{"compound": "the reaction Ru(chd)(CO)3* → Ru(chd)(CO)2* + CO* on Al-terminated RuAl(100) precovered with 4.3 C2H5 per nm²", "system": "1.61 nm² cell, chd: 1,3-cyclohexadiene", "method": "harmonic transition-state theory on r2SCAN+rVV10//rev-vdW-DF2", "remark": "the same calculation in rev-vdW-DF2 missed its lab check on clean surfaces' barriers; the saddle has no imaginary mode on a rigid slab; DFT didn't follow the whole path; may be too fast, as any rise to the separated fragments isn't counted", "log10 k_fwd (s⁻¹) at 200 °C": -2.9, "log10 k_fwd (s⁻¹) at 300 °C": -0.7, "log10 k_fwd (s⁻¹) at 400 °C": 0.8, "log10 of the reactive sticking probability at 300 °C, assuming no blocking by the layer": -12.2}
{"compound": "reaction Ir(CH2CHCHCH2)(Cp)* → Ir(Cp)* + CH2CHCHCH2* on Ir(211) precovered with 1.6 (Cp) per nm²", "system": "cell cross-section 1.82 nm^2", "method": "harmonic transition-state theory on RPBE//rev-vdW-DF2", "remark": "the barrier may be too high, as the path starts above the reactants' lowest state; may be too fast, as any rise to the separated fragments isn't counted", "log10 k_fwd (s⁻¹) at 200 °C": 2.9, "log10 k_fwd (s⁻¹) at 300 °C": 4.6, "log10 k_fwd (s⁻¹) at 400 °C": 5.8, "log10 of the reactive sticking probability at 300 °C, assuming no blocking by the layer": -1.0}
{"compound": "dissociation of adsorbed HCOOH into adsorbed CHOH and O on Ru(10-15) with 1.8 preadsorbed ethylbenzene molecules per nm²", "system": "1.69 nm² cell, PhEt: ethylbenzene", "method": "harmonic transition-state theory on RPBE//rev-vdW-DF2", "remark": "an adsorbed state may be short-lived", "log10 k_fwd (s⁻¹) at 200 °C": 3.0, "log10 k_fwd (s⁻¹) at 300 °C": 4.6, "log10 k_fwd (s⁻¹) at 400 °C": 5.8}
{"compound": "reaction ScCp2Cl* → ScCpCl* + (Cp)* on Al/Sc-terminated Al3Sc(111) precovered with 10.3 H per nm²", "system": "cell cross-section 2.03 nm^2", "method": "harmonic transition-state theory on r2SCAN+rVV10//rev-vdW-DF2", "remark": "the same calculation in rev-vdW-DF2 missed its lab check on clean surfaces' barriers; DFT didn't follow the whole path; may be too fast, as any rise to the separated fragments isn't counted", "log10 k_fwd (s⁻¹) at 200 °C": 0.9, "log10 k_fwd (s⁻¹) at 300 °C": 3.0, "log10 k_fwd (s⁻¹) at 400 °C": 4.4}
{"compound": "the reaction ZrBr4* + SiH3* → ZrBr3* + SiH3Br* on Si-terminated ZrSi2(021) (axes c < a < b)", "method": "harmonic transition-state theory on RPBE//rev-vdW-DF2", "remark": "the saddle is only one stage's, and another may be higher; a lower path, on which other bonds change too, may exist; the barrier may be too low, as DFT didn't follow the whole path; DFT didn't follow the whole path", "common logarithm of the rate constant of the forward reaction in s⁻¹ per site, at 200 °C and unit coverages": -0.7, "common logarithm of the rate constant of the forward reaction in s⁻¹ per site, at 300 °C and unit coverages": 1.8, "common logarithm of the rate constant of the forward reaction in s⁻¹ per site, at 400 °C and unit coverages": 3.5, "log₁₀(k_−1/s⁻¹), reverse step, per site with θ = 1 for each reacting adsorbate, T = 300 °C": 6.7}
{"compound": "reaction Me-amd* → CH3NC(CH3)NCH2* + H* on Sc/Si-terminated ScSi(010) (axes c < a < b)", "system": "Me-amd: N,N'-dimethylacetamidinate", "method": "harmonic transition-state theory on rev-vdW-DF2", "remark": "this method missed its lab check on barriers", "log10 k_fwd (s⁻¹) at 200 °C": -0.4, "log10 k_fwd (s⁻¹) at 300 °C": 1.9, "log10 k_fwd (s⁻¹) at 400 °C": 3.6, "log₁₀(k_−1/s⁻¹), reverse step, per site with θ = 1 for each reacting adsorbate, T = 300 °C": 5.0}
{"compound": "loss of one H atom from adsorbed CH3CNCH3 to the Co/Si-terminated CoSi2(110) surface, leaving CH3CNCH2* and H*", "method": "harmonic transition-state theory on r2SCAN+rVV10//rev-vdW-DF2", "remark": "the same calculation in rev-vdW-DF2 missed its lab check on barriers", "log10 k_fwd (s⁻¹) at 200 °C": 2.1, "log10 k_fwd (s⁻¹) at 300 °C": 3.9, "log10 k_fwd (s⁻¹) at 400 °C": 5.2, "log₁₀(k_−1/s⁻¹), reverse step, per site with θ = 1 for each reacting adsorbate, T = 300 °C": 5.7}
{"compound": "SiH2I2* → SiH2I* + I* elementary reaction on Si-terminated IrSi ((011) facet, axes b < a < c) with an Ir precoverage of 19.1 per nm²", "system": "cell cross-section 1.57 nm^2", "method": "harmonic transition-state theory on rev-vdW-DF2", "remark": "this method missed its lab check on clean surfaces' barriers; it may split as it lands; the surface itself rearranges; the saddle is mainly another motion than the bond's breaking", "log10 k_fwd (s⁻¹) at 200 °C": 9.5, "log10 k_fwd (s⁻¹) at 300 °C": 10.0, "log10 k_fwd (s⁻¹) at 400 °C": 10.4}
{"compound": "splitting of chemisorbed CH2CHCH2 into adsorbed CH2CHCH and a hydrogen adatom on Al-terminated NiAl(100)", "method": "harmonic transition-state theory on RPBE//rev-vdW-DF2", "log10 k_fwd (s⁻¹) at 200 °C": 1.5, "log10 k_fwd (s⁻¹) at 300 °C": 3.6, "log10 k_fwd (s⁻¹) at 400 °C": 5.1, "log₁₀(k_−1/s⁻¹), reverse step, per site with θ = 1 for each reacting adsorbate, T = 300 °C": 3.3}
{"compound": "CH3CH* → CH3C* + H* step on a θ-CuAl2(101) slab with mixed Al/Cu termination", "method": "harmonic transition-state theory on r2SCAN+rVV10//rev-vdW-DF2", "remark": "the same calculation in rev-vdW-DF2 missed its lab check on barriers", "log10 k_fwd (s⁻¹) at 200 °C": 2.2, "log10 k_fwd (s⁻¹) at 300 °C": 4.1, "log10 k_fwd (s⁻¹) at 400 °C": 5.4, "log₁₀(k_−1/s⁻¹), reverse step, per site with θ = 1 for each reacting adsorbate, T = 300 °C": 6.5}
{"compound": "the reaction MoCl5* + Si* → MoCl4* + SiCl* on Si-terminated Mo3Si(110) precovered with 8.9 Si per nm²", "system": "1.35 nm² cell", "method": "harmonic transition-state theory on rev-vdW-DF2", "remark": "this method missed its lab check on clean surfaces' barriers; it may split as it lands; may be too fast, as any rise to the separated fragments isn't counted", "common logarithm of the rate constant of the forward reaction in s⁻¹ per site, at 200 °C and unit coverages": 5.4, "common logarithm of the rate constant of the forward reaction in s⁻¹ per site, at 300 °C and unit coverages": 6.7, "common logarithm of the rate constant of the forward reaction in s⁻¹ per site, at 400 °C and unit coverages": 7.7}
{"compound": "the reaction TaCl* → Ta* + Cl* on Si-terminated TaSi2(10-12) precovered with 15.7 Si per nm²", "system": "1.53 nm² cell", "method": "harmonic transition-state theory on rev-vdW-DF2", "remark": "this method missed its lab check on clean surfaces' barriers; an adsorbed state may be short-lived; the layer has a lower arrangement that the search missed; the surface itself rearranges; the layer rearranges into a higher form than its reference, and a lower one may exist; the layer is metastable; only an estimate, as no saddle converged", "log10 k_fwd (s⁻¹) at 200 °C": 2.4, "log10 k_fwd (s⁻¹) at 300 °C": 4.2, "log10 k_fwd (s⁻¹) at 400 °C": 5.4}